Simulation summary

[DFT (r2SCAN)] Ga2InPdLa [Imm2], (100)-plane biaxial strain: +1.5%: a-axis lattice constant = 4.322 Å, cell parameter along the b axis = 4.553 Å, unit-cell parameter c = 11.19 Å, theoretical density = 7.533 g cm⁻³, nearest-neighbor distance averaged over all atoms = 2.683 Å, shortest In–neighbor distance in the first coordination shell = 2.661 Å
[HISS] Ba2Cu6In [P-3m1], on the lattice of Ba2Ag6In: calculated bandgap energy = 0.0 eV
[hybrid DFT (HSE06)] InAl2Cu4BS8 [C2], (001)-plane biaxial strain: -1%: calculated smallest valence-to-conduction band gap at the same k-point = 2.666 eV
[hybrid DFT (HSE06)] NbTlBa2O6 [R-3], ε_[0001] = +0.8%, uniaxial: mean ε_trans = -0.225 %